{"formula": "Sr2PtZn", "sg": "Amm2", "xc": "PET-MAD-S 1.6 (machine-learned potential)", "GH [GPa]": 22.75, "Young's modulus E in the Hill approximation [GPa]": 57.91, "Voigt-Reuss-Hill Poisson ratio ν_VRH": 0.273, "longitudinal sound velocity vl (polycrystalline) [km/s]": 3.364, "S-wave velocity of the polycrystalline material [km/s]": 1.881, "θD^el [K]": 205.0}
{"formula": "UPt2Si2", "sg": "Fmmm", "case": "Nb substituting for U, 1 in 6", "xc": "BEEF-vdW", "remark": "doubtful: the moment doesn't fit the electron count, so bands are partly filled on this k-mesh", "total magnetic moment per cell [μB]": 2.64, "largest single-site spin moment (m_max) [μB]": 2.326}
{"formula": "monoclinic OsBiSe(010) surface", "sg": "#14", "case": "thickness t = 12.8 Å", "xc": "DFT-HSE06", "E_surf [J m⁻²]": 1.04}
{"formula": "HfCo2B2", "sg": "I4/mmm", "case": "(100) surface, 3.4 Å film", "xc": "DFT-HSE06", "calculated band-gap energy [eV]": 0.00}
{"formula": "Co5CuAl6", "sg": "Cmmm", "case": "Mn substituting for Co (site 3 of 3), 5% Mn", "xc": "DFT-PBEsol", "remark": "doubtful", "total magnetic moment per cell [μB]": 1.007}
{"formula": "monoclinic Hf2Mo3Ge4", "sg": "#14", "xc": "DFT-HSE06", "DOS near EF (about ±0.4 eV) [states/eV per atom]": 0.486}
{"formula": "TlSe-type InGaTe2", "sg": "#140", "xc": "DFT-PBEsol", "formation energy [eV/atom]": -0.27}
{"formula": "trigonal Fe2Si", "sg": "#164", "case": "substitutional tin on the silicon site, sublattice concentration 1/12", "xc": "BEEF-vdW", "DOS near EF (about ±0.4 eV) [states/eV per atom]": 0.669, "spin polarization near the Fermi level [%]": 25.13, "total magnetic moment per cell [μB]": 24.34, "largest single-site spin moment (m_max) [μB]": 2.560}
{"formula": "tetragonal AgAl5", "sg": "#123", "case": "substitutional cadmium on the aluminum site (site 1 of 3), sublattice concentration 1/20", "xc": "MACE-MPA-0 (machine-learned potential)", "substitution energy [eV]": 0.57}
{"formula": "hexagonal Y3CuSiS7", "sg": "#173", "xc": "DFT-r2SCAN", "cell parameter a [angstrom]": 9.888, "lattice constant c [angstrom]": 5.702, "lab value": "a = 9.854 Å (hexagonal)"}
{"formula": "rhombohedral Sr3In4O9", "sg": "#155", "xc": "DFT-HSE06", "formation energy [eV/atom]": -2.07}
{"formula": "orthorhombic Ti3Nb", "sg": "#38", "xc": "vdW-DF-cx", "remark": "doubtful: it includes the strain energy of another functional's geometry", "formation energy [eV/atom]": 0.05}